We ran r²SCAN on Ba3Lu2O6 (R-3c) and found that its formation energy from the elements is -3.28 eV per atom.
When LiGaSiS4 (I-4) is calculated with r²SCAN, the formation energy from the elements is -1.01 eV per atom.
When Gd2NbPt5Se (P4/nmm) is calculated with r²SCAN, the formation energy from the elements is -1.16 eV per atom.
When BaNi2TeO8 (C2/m) (non-spin-polarized) is calculated with r2SCAN+U, the formation energy from the elements is -1.23 eV per atom.
When Ni2Si (I4/mmm) is calculated with r²SCAN, the formation energy from the elements is -0.41 eV per atom. In experiments on Ni2Si (anti-PbCl2 type, low-temperature form, Pnma), the formation enthalpy is -132 kJ/mol (298 K).
When Zr3GeO8 (I-42m) is calculated with r²SCAN, the calculated density is 5.97 g cm⁻³, the energy above the convex hull of competing phases is 2 meV per atom and the atomization energy per atom is 6.91 eV per atom.
We ran HSEsol on Rb2AgAuCl6 (I4/mmm) and found that its formation energy from the elements is -1.15 eV per atom.
When BeAl2S4 (I-4) is calculated with HSE06, the theoretical energy band gap is 3.90 eV.
We ran GGA-PBE on CaMgNi6C2 (Fm-3m) and found that its calculated density is 6.23 g cm⁻³, its energy above the convex hull of competing phases is 70 meV per atom, its atomization energy per atom is 4.83 eV per atom and its electronic density of states at the Fermi level N(EF) is 1.14 per eV per atom.
We ran r2SCAN+U on CrVO3 (R32) and found that its formation energy from the elements is -2.43 eV per atom.
When NaTcAs (P4/nmm) is calculated with r2SCAN+rVV10, the volume per atom is 18.9 Å³/atom.
When Y2V2O3Se2 (I4/mmm) (double counting: following, kelvin: 600) is calculated with PBEsol+DMFT at 600 K, paramagnetic, the Eg (DMFT, paramagnetic) is 0.8 eV, the maximum persistent local magnetic moment along one axis in the paramagnetic state (DMFT) is 2.7 μ_B and the largest DMFT instantaneous local moment m_inst along the spin quantisation axis is 2.90 μ_B.
When Sr3CoO5 (P-3) is calculated with r²SCAN, the formation energy from the elements is -2.45 eV per atom.
When Cs2ReCl4F2 (C2/m) is calculated with r2SCAN+rVV10, the net magnetization is 0.00 Bohr magnetons per atom.
We ran r2SCAN+U on Ba2FeWO6 (P4mm) and found that its formation energy from the elements is -2.63 eV per atom.
When BaAl2SiTe6 (P1) is calculated with HSEsol, the theoretical energy band gap is 2.18 eV.